Simulation summary

amorphous In-Ga-Zn oxide (In:Ga:Zn = 1:1:4), O atom (bonded to 1 In and 3 Zn; 3.25 Å from the defect) at an O vacancy holding two H (charge +2; as one H on metal and a hydroxyl; the missing O was bonded to 4 Zn; nearest metals Zn at 2.0 Å, Zn at 2.3 Å, Zn at 2.3 Å, Zn at 2.3 Å and Zn at 3.5 Å)
functional: r2SCAN meta-GGA
remark: such values missed their lab check; a learned potential made the glass
nuclear quadrupole coupling constant C_Q of ¹⁷O: 1.64 MHz
asymmetry parameter η of the electric field gradient tensor: 0.75

the reaction cyclo[CCHCHCHCHCH]* + O* → cyclo[CCCHCHCHCH]* + OH* on Rh(111)
functional: optB88-vdW//rev-vdW-DF2
remark: the same calculation in rev-vdW-DF2 missed its lab check
activation energy relative to the separately adsorbed reactants: 1.54 eV

amorphous mixed oxide of indium, gallium and zinc in the atomic proportions 2:2:1, O atom (bonded to 1 In, 1 Ga and 2 Zn; 3.71 Å from the defect) at interstitial H (charge +1; as a hydroxyl; nearest metals Zn at 2.4 Å, Zn at 2.6 Å, In at 2.7 Å, In at 2.7 Å and In at 2.8 Å)
functional: LAK on r²SCAN geometries
remark: such values missed their lab check; a learned potential made the glass
nuclear quadrupole coupling constant C_Q of ¹⁷O: -2.96 MHz

CH3CH adsorbed on the Si-terminated NiSi2(111) surface
functional: rev-vdW-DF2
remark: this method missed its lab check
energy of formation from CH4(g) and H2(g): 1.68 eV

TaC [Fm-3m], Cl randomly substituted for C, 2.9 defects per 100 lattice sites, i.e. 6% of the C sublattice
functional: GGA-PBEsol
typical Cl–Cl nearest-neighbor distance: 4.80 Å
typical dNN(Cl→C): 3.08 Å
typical dNN(Cl→Ta): 2.49 Å
typical C–C nearest-neighbor distance: 3.11 Å
typical dNN(C→Ta): 2.21 Å
typical Ta–Ta nearest-neighbor distance: 3.00 Å

amorphous mixed oxide of indium, gallium and zinc in the atomic proportions 5:1:6, O vacancy (charge +1; the missing O was bonded to 4 Zn; nearest metals Zn at 1.8 Å, Zn at 1.8 Å, Zn at 1.9 Å, Zn at 2.1 Å and Ga at 3.4 Å)
functional: HSE06 hybrid DFT
remark: not checked against measurements; a learned potential made the glass; it may ionize in a larger cell
energy measured from the midpoint of the two neighbouring charge states' energies (never thermodynamically stable if positive): 0.41 eV

the reaction CH3C(CH2)CH3* → CH3C(CH2)CH2* + H* on CsCl-type RuSi(110)
functional: non-spin-polarized r²SCAN+rVV10//rev-vdW-DF2 in VASP
remark: the same calculation in rev-vdW-DF2 missed its lab check; these minima needn't be the lowest
activation barrier of the forward step, referenced to the local minimum just before the saddle point: 0.874 eV
reverse barrier height measured from the first local minimum past the saddle point: 0.228 eV

amorphous Si3N4 surface with 4.3 NH2 nm⁻² and 4.3 NH nm⁻², reaction N-H* + Ru(EtCp)2 → N-Ru(EtCp)* + EtCpH (Ru(EtCp)2 = bis(ethylcyclopentadienyl)ruthenium) at a full inhibitor layer of butylamine (bound by BuNH2 → C4H11N*; 1.7 per nm²), less one molecule per cell,, supercell area of 1.16 nm²
functional: r²SCAN+rVV10
remark: not checked against measurements; an unconfirmed saddle; its edge-sharing tetrahedra may be unusually reactive; one patch of a glass that a learned potential made; the slab has a lower form
ETS − E(separated reactants): 1.67 eV
ETS − EIS, with the adsorbed state as initial state (IS): 2.72 eV
ΔETS, inhibited minus uninhibited surface, each at its best site: 0.06 eV

C [Fd-3m], Mg on C's site, charge 0, spin 1, about C3v symmetry, nucleus: C with 4 C at 1.49 to 1.56 Å, 1.49 Å from the atom with the most spin, mean of 6 alike
functional: DD-PBE0 on HSE06 geometries
isotropic ¹³C hyperfine coupling constant: -6.63 MHz
dipolar ¹³C hyperfine coupling constant T (A∥ = a_iso + 2T): 1.20 MHz
Voronoi atomic spin population ρ: 0.009 electrons

amorphous Si40O40N18C10H14 cell representing SiOCN with 11 at.% H, reaction Si-N + HF → Si-F + H-N of one molecule with one Si-N bond, for one 1.75 Å Si–N linkage singled out for a low-lying reaction product, its attacked Si joined to 2 O and 2 N and its outgoing N bridging 3 Si at 125° and 126° to the linkage
functional: r²SCAN+rVV10
remark: the glass is a bond-switching model
ZPE correction to the energy of the reactant complex (relative to the isolated molecule and pristine glass): 0.07 eV
zero-point energy correction to the transition-state energy relative to the free gas and the empty glass: 0.03 eV
ΔZPE of reaction (vs. free molecule + bare glass): 0.12 eV

gaseous ClO3F⁺, doublet, cation of: fluorotrioxochlorine
functional: ωB97X-D3(BJ)
q_Hirshfeld(Cl): 0.78 e
least positive oxygen partial atomic charge (Hirshfeld): 0.01 e
maximum Hirshfeld partial charge among the O atoms: 0.13 e
q_Hirshfeld(F): 0.08 e
Hirshfeld spin population ρ_spin(Cl): -0.01
minimum Hirshfeld spin population on any O atom: 0.14

amorphous Al2O3, reaction Al-O + NH3 → Al-NH2 + H-O of one molecule with one Al-O bond, at one 1.75 Å bond picked for a low product, with the attacked Al bonded to 4 O, and the leaving O to 2 Al at an angle of 141° to the bond
functional: r²SCAN+rVV10
remark: this method missed its lab check on reaction energies; a learned potential made the glass; other bonds change too; the search is unsure in glasses with a metal; the molecule splits at another bond first; the attacked bond doesn't fully break
reaction free energy (25 °C, 1 bar of each gas): 0.38 eV
reaction free energy (400 °C, 1 bar of each gas): 1.05 eV
reaction free energy (900 °C, 1 bar of each gas): 1.90 eV

gaseous BF3(NCMe), NCMe: acetonitrile
functional: PBE0-D3(BJ)
molecular dipole moment: 8.72 D
energy of the highest occupied molecular orbital: -10.16 eV
theoretical frontier orbital energy gap: 9.30 eV
ZPE: 156.1 kJ/mol
standard-state entropy at 298 K: 361 J/(mol K)
harmonic IR peak position of the most intense band: 1292 cm^-1

HCl-dosed m-HfO2(-111), initially clean, at an uptake of 10.7 HCl nm⁻², cell area 1.31 nm²
functional: r²SCAN+rVV10
remark: a rebuilt layer, which a real surface needn't reach
mean atoms-in-molecules (AIM) charge by Bader partitioning for added Cl with Hf coordination number 1: -0.66 e
d(Cl-Hf), mean for added Cl bonded to 1 Hf: 2.456 Å

β-Ga2O3, interstitial H atom adjacent to C replacing O, charge +3, on the O site with 3 Ga at 1.84 to 1.94 Å, atom: Ga with 3 O at 1.83 to 1.89 Å and 1 C at 2.00 Å, 2.0 Å from the defect
functional: r²SCAN ΔSCF
remark: such values missed their lab check, which had only other elements
ΔEB(Ga 2p) relative to the same site in the perfect lattice: 0.71 eV
Ga 2p core-level binding energy shift relative to the average over Ga sites in the perfect crystal: 0.76 eV
initial-state component of the gallium 2p XPS chemical shift, referenced to the same crystallographic site in the defect-free host: 0.92 eV
ΔEB(Ga 2p) due to final-state effects (vs. the same site in the pristine host): -0.21 eV

a-Ta2O5 with a surface OH coverage of 4.7 per nm², reaction O-H* + Ru(tmm)(CO)3 → O-Ru(CO)3(tmm·H)* (Ru(tmm)(CO)3 = tricarbonyl(trimethylenemethane)ruthenium) at a full inhibitor layer of (dimethylamino)trimethylsilane (bound by SiMe3(NMe2) + H* → SiC3H9* + C2H7N; 3.9 per nm²), supercell area of 1.27 nm²
functional: rev-vdW-DF2//r²SCAN+rVV10
remark: not checked against measurements; a structure isn't fully relaxed; from a constrained structure, not a true saddle; one patch of a glass that a learned potential made; the slab has a lower form
ETS − E(separated reactants): 5.85 eV
ETS − EIS, with the adsorbed state as initial state (IS): 6.33 eV
ΔETS, inhibited minus uninhibited surface, each at its best site: 5.51 eV